Task: estimate the GFN1-xTB (tight binding) result for Al₄PAs₂Sb [Pm] (-1.5% isotropic strain within the (010) plane).
Answer: strain energy per atom 3.559 meV/atom and average of the two in-plane principal stresses (tension taken as positive) -1.602 GPa

Q: What does PBEsol give for GeS [R3m] (+2% uniaxial strain along [0001])?
A: The strain energy per atom is 0.897 meV/atom and the σ_uniaxial (tensile > 0) is 0.856 GPa.

Q: What does rigid-ion Morse (force field) give for SiO2 [P6222] (-1% uniaxial strain along [0001])?
A: The strain energy per atom is 0.443 meV/atom and the σ_uniaxial (tensile > 0) is -1.012 GPa.

Q: What does GFN1-xTB (tight binding) give for BN [P-6m2] (+2% biaxial strain in the (0001) plane, other dimensions held)?
A: The strain energy per atom is 23.43 meV/atom and the average of the two in-plane principal stresses (tension taken as positive) is 19.30 GPa.

Task: estimate the PBE result for yttrium hafnate pyrochlore (under uniaxial strain of +1% in the [001] direction).
Answer: strain energy per atom 1.015 meV/atom and σ_uniaxial (tensile > 0) 2.592 GPa

Task: estimate the PET-OMat-S (machine-learned potential) result for intermetallic PdAg₃ [I4/mmm] (uniaxial [001] strain of +3%, laterally clamped).
Answer: strain energy per atom 5.427 meV/atom and σ_uniaxial (tensile > 0) 3.311 GPa

Q: What does PBEsol give for silicon dicarbide [P3̄m1] (-0.5% isotropic strain within the (0001) plane)?
A: The strain energy per atom is 0.980 meV/atom and the average of the two in-plane principal stresses (tension taken as positive) is -2.668 GPa.

Q: What does PET-OMat-S (machine-learned potential) give for intermetallic ThCo₃ [R3̄m] (+1% isotropic strain within the (0001) plane)?
A: The strain energy per atom is 2.152 meV/atom and the average of the two in-plane principal stresses (tension taken as positive) is 2.279 GPa.